{"compound": "Sr3Mn2WO9(0001) surface", "space_group": "P-3m1, no. 164", "system": "terminated by a half layer of Mn over SrO3", "method": "r2SCAN", "work function [eV]": 2.76}
{"compound": "Sc3Ru3As2P(0001) surface", "space_group": "P-62m, no. 189", "system": "terminated by Sc3P over Ru3As2", "method": "r2SCAN", "work function [eV]": 3.86}
{"compound": "C-type thulium oxide(201) surface", "system": "terminated by O (out of TmO2) over Tm, TmO (out of TmO2) and 2 O, from the bulk band edges", "method": "r2SCAN", "remark": "4f levels left out", "electron affinity [eV]": 0.70}
{"compound": "CdP2", "space_group": "I4122", "system": "N on P's site, in the growth that favours it most", "method": "r2SCAN with HSE06 band edges", "defect formation energy at mid-gap [eV]": 1.85}
{"compound": "DyPt2Ge2(112) surface", "space_group": "P4/nmm, no. 129", "system": "terminated by PtGe over Dy2Pt2Ge2", "method": "r2SCAN", "isotropic surface stress f (tensile positive) [N/m]": 1.9}
{"compound": "CdC4N2H4Cl2", "space_group": "C2/m", "system": "C vacancy", "method": "r2SCAN+rVV10 with HSE06 band edges", "ZPL position for electron capture by a center of charge +1 [eV]": 2.26, "Franck–Condon relaxation energy on electron trapping by the +1 charge state [eV]": 0.73, "average phonon energy for electron capture in charge state +1 [meV]": 67, "configuration-coordinate crossing-point barrier for electron capture by the +1 charge state [eV]": 0.79, "luminescence peak if a centre of charge +1 captures an electron radiatively [eV]": 1.52, "full width at half maximum of the emission band at 300 K for electron capture at charge +1 [eV]": 0.56}
{"compound": "Na4Ge2Se5(123) surface", "space_group": "P-1, no. 2", "system": "terminated by 0.5 Se (out of Na4Se5) over Ge, Na4Se4.5 (out of Na4Se5) and Ge, from the bulk band edges", "method": "HSE06", "electron affinity [eV]": 3.45}
{"compound": "Ba0.9Ca0.1WO4", "space_group": "I4_1/a, no. 88", "system": "random solid solution", "method": "r2SCAN", "E_mix [meV per atom]": 8.0, "symmetric Margules parameter W [eV per shared site]": 0.535, "density ρ [g/cm³]": 6.32, "relative volume of mixing ΔV_mix/V_Vegard [%]": 0.1}
{"compound": "cesium tetrabromozincate(010) surface", "space_group": "Pnma, no. 62", "system": "terminated by Br over Cs2ZnBr2, from the bulk band edges", "method": "HSE06", "electron affinity [eV]": 2.12}
{"compound": "wurtzite aluminum nitride", "space_group": "P6_3mc, no. 186", "system": "Ag interstitial defect, growth conditions most conducive to defect formation", "method": "r2SCAN with HSE06 band edges", "formation energy E_f of the defect with charge -3 for a Fermi level at the top of the valence band [eV]": 27.49}
{"compound": "Cd0.938V0.062S", "space_group": "P6_3mc, no. 186", "system": "random solid solution", "method": "r2SCAN+rVV10", "ΔE_f [eV per atom]": -0.78}
{"compound": "W3Te2Se4", "space_group": "P-6m2, no. 187", "system": "substitutional Sm impurity at the W site, Wyck. 2h, x/a = 1/3, y/b = 2/3, z/c = 0.33, growth limit with the lowest defect E_f", "method": "r2SCAN+rVV10 with HSE06 band edges", "remark": "further charges may be stable", "formation energy E_f of the defect with charge +1 for a Fermi level at the top of the valence band [eV]": 3.74, "formation energy E_f of the defect with charge 0 for a Fermi level at the top of the valence band [eV]": 3.67, "formation energy E_f of the defect with charge -1 for a Fermi level at the top of the valence band [eV]": 3.79}
{"compound": "zircon-type holmium arsenate", "system": "native As interstitial", "method": "DD-RSH-CAM", "remark": "further charges may be stable; 4f levels left out", "transition level ε(3+/5+) measured from the VBM [eV]": 2.55, "transition level ε(3+/5+) measured down from the CBM [eV]": 5.57, "transition level ε(+/3+) measured from the VBM [eV]": 3.75, "transition level ε(+/3+) measured down from the CBM [eV]": 4.37, "transition level ε(-/+) measured from the VBM [eV]": 5.61, "transition level ε(-/+) measured down from the CBM [eV]": 2.51}
{"compound": "gallium vanadate", "space_group": "Cmcm, no. 63", "system": "H interstitial defect", "method": "r2SCAN with HSE06 band edges", "number of unpaired electrons in the +1 charge state": 0.00, "number of unpaired electrons in the 0 charge state": 1}
{"compound": "AgGaSeS(11-1) surface", "space_group": "Cc, no. 9", "system": "terminated by Ag over S, from the bulk band edges", "method": "HSE06", "ionization potential (IP) [eV]": 5.90}
{"compound": "(La0.25Gd0.75)2O3", "space_group": "P-3m1, no. 164", "system": "random solid solution", "method": "r2SCAN", "⟨d_NN(La–O)⟩ [Å]": 2.50, "⟨d_NN(Gd–O)⟩ [Å]": 2.43}